SnRb2P2 [#72], 119Sn nuclear gamma resonance (NGR) spectrum by r²SCAN+rVV10 → Sn IS vs. CaSnO3 or SnO2 1.58 mm/s, Sn Mössbauer ΔEQ 0.15 mm/s, zz component of the Sn electric-field-gradient tensor in its principal axis system -1.78 ×10²¹ V/m², asymmetry parameter of the electric field gradient at Sn 0.05
Au4Sn2GeBi [#139], 119Sn nuclear gamma resonance (NGR) spectrum by r²SCAN → Sn IS vs. CaSnO3 or SnO2 2.42 mm/s, Sn Mössbauer ΔEQ 0.21 mm/s, zz component of the Sn electric-field-gradient tensor in its principal axis system -2.57 ×10²¹ V/m², asymmetry parameter of the electric field gradient at Sn 0.00
Sn2CrSrF8 [#47], 119Sn nuclear gamma resonance (NGR) spectrum by r²SCAN → Sn IS vs. CaSnO3 or SnO2 4.51 mm/s, Sn Mössbauer ΔEQ 0.88 mm/s, zz component of the Sn electric-field-gradient tensor in its principal axis system -9.47 ×10²¹ V/m², asymmetry parameter of the electric field gradient at Sn 0.88
Sn2Mn2Sc2C [#12], 119Sn nuclear gamma resonance (NGR) spectrum by r²SCAN → Sn IS vs. CaSnO3 or SnO2 2.01 mm/s, Sn Mössbauer ΔEQ 1.36 mm/s, zz component of the Sn electric-field-gradient tensor in its principal axis system -15.4 ×10²¹ V/m², asymmetry parameter of the electric field gradient at Sn 0.64
SnGa2La [#123], 119Sn nuclear gamma resonance (NGR) spectrum by r²SCAN → Sn IS vs. CaSnO3 or SnO2 2.28 mm/s, Sn Mössbauer ΔEQ -1.53 mm/s, zz component of the Sn electric-field-gradient tensor in its principal axis system 18.5 ×10²¹ V/m², asymmetry parameter of the electric field gradient at Sn 0.00
SnZnCu2Se2S2 [#42], 119Sn nuclear gamma resonance (NGR) spectrum by r²SCAN → Sn IS vs. CaSnO3 or SnO2 1.77 mm/s, Sn Mössbauer ΔEQ 0.22 mm/s, zz component of the Sn electric-field-gradient tensor in its principal axis system -2.66 ×10²¹ V/m², asymmetry parameter of the electric field gradient at Sn 0.08
Sn4Pt3U3 [#220], 119Sn nuclear gamma resonance (NGR) spectrum by r²SCAN → Sn IS vs. CaSnO3 or SnO2 1.89 mm/s
SnRb2Ge3O9 [#176], 119Sn nuclear gamma resonance (NGR) spectrum by r²SCAN → Sn IS vs. CaSnO3 or SnO2 -0.12 mm/s, Sn Mössbauer ΔEQ 0.17 mm/s, zz component of the Sn electric-field-gradient tensor in its principal axis system -1.99 ×10²¹ V/m², asymmetry parameter of the electric field gradient at Sn 0.00
Sn2Pd9Sb [#123], 119Sn nuclear gamma resonance (NGR) spectrum by r²SCAN → Sn IS vs. CaSnO3 or SnO2 1.69 mm/s
Sn2GaFe3 [#191], 119Sn nuclear gamma resonance (NGR) spectrum by r²SCAN → Sn IS vs. CaSnO3 or SnO2 1.69 mm/s, Sn Mössbauer ΔEQ 1.78 mm/s, zz component of the Sn electric-field-gradient tensor in its principal axis system -21.5 ×10²¹ V/m², asymmetry parameter of the electric field gradient at Sn 0.00
SnCr4Te8 [#166], 119Sn nuclear gamma resonance (NGR) spectrum by r²SCAN+rVV10 → Sn IS vs. CaSnO3 or SnO2 3.27 mm/s, Sn Mössbauer ΔEQ 0.47 mm/s, zz component of the Sn electric-field-gradient tensor in its principal axis system -5.72 ×10²¹ V/m², asymmetry parameter of the electric field gradient at Sn 0.00
BaSrSnO4 [Cmcm], 119Sn Mössbauer spectrum by r²SCAN → Sn IS vs. CaSnO3 or SnO2 0.14 mm/s, Sn Mössbauer ΔEQ 0.65 mm/s, zz component of the Sn electric-field-gradient tensor in its principal axis system -7.79 ×10²¹ V/m², asymmetry parameter of the electric field gradient at Sn 0.01
SnTh2K2Te6 [#12], 119Sn nuclear gamma resonance (NGR) spectrum by r²SCAN+rVV10 → Sn IS vs. CaSnO3 or SnO2 3.74 mm/s, Sn Mössbauer ΔEQ 0.26 mm/s, zz component of the Sn electric-field-gradient tensor in its principal axis system -3.03 ×10²¹ V/m², asymmetry parameter of the electric field gradient at Sn 0.35
Ti2SnS4 [C2/m], 119Sn Mössbauer spectrum by r²SCAN → Sn IS vs. CaSnO3 or SnO2 3.70 mm/s, Sn Mössbauer ΔEQ 1.21 mm/s, zz component of the Sn electric-field-gradient tensor in its principal axis system -13.1 ×10²¹ V/m², asymmetry parameter of the electric field gradient at Sn 0.84
SnTl2LiBr5 [#36], 119Sn nuclear gamma resonance (NGR) spectrum by r²SCAN+rVV10 → Sn IS vs. CaSnO3 or SnO2 4.06 mm/s, Sn Mössbauer ΔEQ 0.58 mm/s, zz component of the Sn electric-field-gradient tensor in its principal axis system -6.81 ×10²¹ V/m², asymmetry parameter of the electric field gradient at Sn 0.34
SnIrTa6 [#200], 119Sn nuclear gamma resonance (NGR) spectrum by r²SCAN → Sn IS vs. CaSnO3 or SnO2 1.31 mm/s, Sn Mössbauer ΔEQ 0.00 mm/s
Sn2Ni4Y [#140], 119Sn nuclear gamma resonance (NGR) spectrum by r²SCAN → Sn IS vs. CaSnO3 or SnO2 1.41 mm/s, Sn Mössbauer ΔEQ -0.87 mm/s, zz component of the Sn electric-field-gradient tensor in its principal axis system 10.4 ×10²¹ V/m², asymmetry parameter of the electric field gradient at Sn 0.31
La2Sn [Pnma], 119Sn Mössbauer spectrum by r²SCAN → Sn IS vs. CaSnO3 or SnO2 1.85 mm/s, Sn Mössbauer ΔEQ 0.61 mm/s, zz component of the Sn electric-field-gradient tensor in its principal axis system -6.44 ×10²¹ V/m², asymmetry parameter of the electric field gradient at Sn 0.95
SnAl3IrY3Si [#174], 119Sn nuclear gamma resonance (NGR) spectrum by r²SCAN → Sn IS vs. CaSnO3 or SnO2 1.76 mm/s, Sn Mössbauer ΔEQ 1.15 mm/s, zz component of the Sn electric-field-gradient tensor in its principal axis system -13.9 ×10²¹ V/m², asymmetry parameter of the electric field gradient at Sn 0.00
SnGa2Au3 [#51], 119Sn nuclear gamma resonance (NGR) spectrum by r²SCAN → Sn IS vs. CaSnO3 or SnO2 2.69 mm/s, Sn Mössbauer ΔEQ -0.61 mm/s, zz component of the Sn electric-field-gradient tensor in its principal axis system 7.28 ×10²¹ V/m², asymmetry parameter of the electric field gradient at Sn 0.24
SnMnCaO4 [#74], 119Sn nuclear gamma resonance (NGR) spectrum by r²SCAN → Sn IS vs. CaSnO3 or SnO2 0.25 mm/s, Sn Mössbauer ΔEQ 0.96 mm/s, zz component of the Sn electric-field-gradient tensor in its principal axis system -10.5 ×10²¹ V/m², asymmetry parameter of the electric field gradient at Sn 0.78
Sn2CuPd [#164], 119Sn nuclear gamma resonance (NGR) spectrum by r²SCAN → Sn IS vs. CaSnO3 or SnO2 2.00 mm/s, Sn Mössbauer ΔEQ -0.41 mm/s, zz component of the Sn electric-field-gradient tensor in its principal axis system 5.00 ×10²¹ V/m², asymmetry parameter of the electric field gradient at Sn 0.00
LiInSnF6 [P-31c], 119Sn Mössbauer spectrum by r²SCAN → Sn IS vs. CaSnO3 or SnO2 4.59 mm/s, Sn Mössbauer ΔEQ 0.15 mm/s, zz component of the Sn electric-field-gradient tensor in its principal axis system -1.84 ×10²¹ V/m², asymmetry parameter of the electric field gradient at Sn 0.00
SrHgSnS4 [Ama2], 119Sn Mössbauer spectrum by r²SCAN+rVV10 → Sn IS vs. CaSnO3 or SnO2 1.36 mm/s, Sn Mössbauer ΔEQ 0.71 mm/s, zz component of the Sn electric-field-gradient tensor in its principal axis system -8.13 ×10²¹ V/m², asymmetry parameter of the electric field gradient at Sn 0.54
Sn2Ga3RhSc3 [#189], 119Sn nuclear gamma resonance (NGR) spectrum by r²SCAN → Sn IS vs. CaSnO3 or SnO2 1.75 mm/s, Sn Mössbauer ΔEQ 1.10 mm/s, zz component of the Sn electric-field-gradient tensor in its principal axis system -13.3 ×10²¹ V/m², asymmetry parameter of the electric field gradient at Sn 0.00
LaSnGe [Cmcm], 119Sn Mössbauer spectrum by r²SCAN → Sn IS vs. CaSnO3 or SnO2 2.20 mm/s, Sn Mössbauer ΔEQ 1.96 mm/s, zz component of the Sn electric-field-gradient tensor in its principal axis system -23.3 ×10²¹ V/m², asymmetry parameter of the electric field gradient at Sn 0.32
SnInPt2Ba [#11], 119Sn nuclear gamma resonance (NGR) spectrum by r²SCAN → Sn IS vs. CaSnO3 or SnO2 1.76 mm/s, Sn Mössbauer ΔEQ -0.51 mm/s, zz component of the Sn electric-field-gradient tensor in its principal axis system 5.59 ×10²¹ V/m², asymmetry parameter of the electric field gradient at Sn 0.82
Y2Rh4SnGe3 [P-4m2], 119Sn Mössbauer spectrum by r²SCAN → Sn IS vs. CaSnO3 or SnO2 1.54 mm/s, Sn Mössbauer ΔEQ 1.08 mm/s, zz component of the Sn electric-field-gradient tensor in its principal axis system -13.0 ×10²¹ V/m², asymmetry parameter of the electric field gradient at Sn 0.00
SnZn5Nd2 [#63], 119Sn nuclear gamma resonance (NGR) spectrum by r²SCAN → Sn IS vs. CaSnO3 or SnO2 1.76 mm/s, Sn Mössbauer ΔEQ 0.48 mm/s, zz component of the Sn electric-field-gradient tensor in its principal axis system -5.69 ×10²¹ V/m², asymmetry parameter of the electric field gradient at Sn 0.34
tetragonal tin monophosphide, 119Sn nuclear gamma resonance (NGR) spectrum by r²SCAN → Sn IS vs. CaSnO3 or SnO2 2.37 mm/s, Sn Mössbauer ΔEQ 0.24 mm/s, zz component of the Sn electric-field-gradient tensor in its principal axis system -2.90 ×10²¹ V/m², asymmetry parameter of the electric field gradient at Sn 0.00
Bi3SnY4 [#221], 119Sn nuclear gamma resonance (NGR) spectrum by r²SCAN+rVV10 → Sn IS vs. CaSnO3 or SnO2 1.97 mm/s, Sn Mössbauer ΔEQ 0.00 mm/s
tetragonal Heusler SnFeRh2, 119Sn nuclear gamma resonance (NGR) spectrum by r²SCAN → Sn IS vs. CaSnO3 or SnO2 1.27 mm/s, Sn Mössbauer ΔEQ 0.23 mm/s, zz component of the Sn electric-field-gradient tensor in its principal axis system -2.81 ×10²¹ V/m², asymmetry parameter of the electric field gradient at Sn 0.02